{"formula": "Rb4Hg2O", "sg": "C2/m", "case": "(110)-oriented surface, 12.3 Å film", "xc": "DFT-LDA", "DOS near EF (about ±0.2 eV) [states/eV per atom]": 0.449}
{"formula": "MnP-type WP", "sg": "Pnma", "case": "(010) surface, 8.1 Å film", "xc": "r2SCAN meta-GGA", "DOS near EF (about ±0.2 eV) [states/eV per atom]": 0.585}
{"formula": "SrCoSi", "sg": "P4/nmm", "case": "(100) surface, 9.7 Å film", "xc": "mBEEF", "DOS near EF (about ±0.2 eV) [states/eV per atom]": 0.801}
{"formula": "Ca2Mg3Au2Ga", "sg": "Cm", "case": "(010)-oriented surface, 6.5 Å film", "xc": "HSE06 hybrid DFT", "DOS near EF (about ±0.2 eV) [states/eV per atom]": 0.414}
{"formula": "Ta2AuAl", "sg": "P4mm", "case": "(110)-oriented surface, 6.0 Å film", "xc": "HSE06 hybrid DFT", "remark": "doubtful", "DOS near EF (about ±0.2 eV) [states/eV per atom]": 0.481}
{"formula": "LaTi2Ga4", "sg": "I4/mmm", "case": "(101)-oriented surface, 12.7 Å film", "xc": "r2SCAN meta-GGA", "DOS near EF (about ±0.2 eV) [states/eV per atom]": 0.851}
{"formula": "LaYCu2Si2", "sg": "P-3m1", "case": "(11-20)-oriented surface, 8.3 Å film", "xc": "r2SCAN+D3(BJ)-ATM", "remark": "doubtful: the cells may differ in a second way, such as a distortion that only some of them made, so their differences needn't come from the stated change", "DOS near EF (about ±0.2 eV) [states/eV per atom]": 0.335}
{"formula": "BaMgAuGa2", "sg": "Imm2", "case": "(100)-oriented surface, 8.9 Å film", "xc": "HISS+SOC", "DOS near EF (about ±0.2 eV) [states/eV per atom]": 0.599}
{"formula": "Ta2Rh3", "sg": "Fdd2", "case": "(010)-oriented surface, 13.1 Å film", "xc": "OFR2", "DOS near EF (about ±0.2 eV) [states/eV per atom]": 0.891}
{"formula": "Na2TiNi2S4", "sg": "C2/m", "xc": "optB88-vdW", "DOS near EF (about ±0.2 eV) [states/eV per atom]": 0.642}
{"formula": "Zr2TiGe2", "sg": "P4/mbm", "xc": "DFT (PBEsol)", "DOS near EF (about ±0.2 eV) [states/eV per atom]": 0.996, "Voigt–Reuss–Hill shear modulus [GPa]": 88.88, "aggregate Young's modulus Y (VRH) [GPa]": 219.8, "stiffness matrix element C11 [GPa]": 248.9, "stiffness matrix element C12 [GPa]": 79.47, "stiffness matrix element C13 [GPa]": 95.97}
{"formula": "Au4In3Sb3", "sg": "P3m1", "case": "(11-20)-oriented surface, 9.1 Å film", "xc": "HSE06 hybrid DFT", "DOS near EF (about ±0.2 eV) [states/eV per atom]": 0.322}